DFT results

Ge2BiIn3Te8 (Pm) was studied in PET-OMAD-S (machine-learned potential) (remark: doubtful: it relaxed to a cell whose proportions differ from the given one's by over 8%), where its lowest zone-center optical phonon frequency (negative if imaginary) equals 18.61 cm^-1.
Within MACE-MPA-0 (machine-learned potential), MgTiTa2O8 (P2) is found to have a lowest zone-center optical phonon frequency (negative if imaginary) of 82.63 cm^-1.
A sheet of Ga2SeS was studied in revPBE+D3(BJ), where its lowest zone-center optical phonon frequency (negative if imaginary) equals 56.05 cm^-1.
FeBr3 (R-3) ((0001) biaxial strain, ε = -2.4%) was studied in rVV10, where its lowest zone-center optical phonon frequency (negative if imaginary) equals 47.43 cm^-1.
CdHgSTe (P3m1) ((0001) biaxial strain, ε = -1%) was studied in SevenNet-l3i5 (machine-learned potential), where its lowest zone-center optical phonon frequency (negative if imaginary) equals 24.79 cm^-1.
A sheet of NbSe2 (+1% biaxial strain in its plane) was studied in PET-MAD-S 1.6 (machine-learned potential), where its lowest zone-center optical phonon frequency (negative if imaginary) equals 110.1 cm^-1.
3R-MoSSe (uniaxial strain ε = +2% along [11-20]) was studied in SevenNet-l3i5+D3(BJ) (machine-learned potential), where its lowest zone-center optical phonon frequency (negative if imaginary) equals 170.7 cm^-1.
Ge2SSe (R-3m) was studied in rev-vdW-DF2, where its lowest zone-center optical phonon frequency (negative if imaginary) equals -107.6 cm^-1.